DFT results

r2SCAN+rVV10 predicts that an isolated sheet of scandium thiophosphate has a conduction band minimum below the vacuum level of 4.53 eV.